DFT results

Formula & Space group & System & Functional & Minimum Ti/W site-exchange energy [eV] \\
\hline
orthorhombic TiWB₂ (titanium tungsten boride) & Amm2, No. 38 & elements: Ti and W & r2SCAN & 0.37 \\